Simulation summary

Within PET-OMAD-S (machine-learned potential), a ReRu(11-20) slab in R-3m (5.4 Å film) is found to have a surface energy of 3.24 J/m².

As measured, Au (fcc, Fm-3m) has a mean surface energy of 1.4 J/m² (solid surface tension). Within rSCAN, a face-centered cubic gold(111) slab (7.0 Å film) (remark: doubtful: it includes the strain energy of another functional's geometry) is found to have a surface energy of 0.76 J/m².

a HfNbCN(11-20) slab in R3m (6.3 Å film) was studied in DFT-r2SCAN (remark: doubtful: it includes the strain energy of another functional's geometry), where its surface energy equals 3.14 J/m².

a HgLiTe(100) slab in Pnma (15.7 Å film) was studied in DFT-r2SCAN (remark: doubtful: it includes the strain energy of another functional's geometry), where its surface energy equals 0.18 J/m².

The (010) surface of HfTiN2 in C2/m (7.7 Å film) was studied in DFT-r2SCAN (remark: doubtful: it includes the strain energy of another functional's geometry), where its surface energy equals 2.97 J/m².

a ScY2AlO6(11-20) slab in P-6m2 (3.5 Å film) was studied in DFT-r2SCAN, where its surface energy equals 1.10 J/m².

Within PET-OMat-S (machine-learned potential), a CuAl3(111) slab in Pm-3m (6.8 Å film) is found to have a surface energy of 0.75 J/m².

an actinium dihydride(111) slab in Fm-3m (10.1 Å film) was studied in DFT-PBEsol, where its surface energy equals 0.65 J/m².